Computed values

Calculations on Nb₂Ta (C2/m) with PBEsol+DMFT yield a largest lasting moment of a d shell in the paramagnet of 0.128 μB, a largest instantaneous moment of a d shell of 1.734 μB and a mass enhancement of the quasiparticles of 1.074.
With r2SCAN, we obtain for Na3Ag2AuF6 (C2/m) (+1.6% biaxial strain in the (001) plane) (remark: without LO-TO splitting) a top optical phonon of 517 cm⁻¹.